[PBEsol] Sb_4 on single-layer MoTe2, most stable structure located, not reacted with the substrate (remark: the same calculation in r2SCAN+rVV10 missed its lab check): per-atom dissociation energy of the supported cluster into isolated adatoms = 2.09 eV, energy to remove one atom from the cluster as an isolated adatom = 3.46 eV, Eb = (E_slab + n E_atom − E_cluster/slab)/n = 2.70 eV, energy to split into supported clusters of 2 and 2 atoms = 3.26 eV